* delta-MoN (#186), (0001)-plane biaxial strain: -2%: DFT-PBE electronic DOS in a window of about ±0.4 eV centered on the Fermi energy 0.428 states/eV per atom
* Ga3InN6Sc2 (#38): DFT-PBE calculated band gap Eg 0.59 eV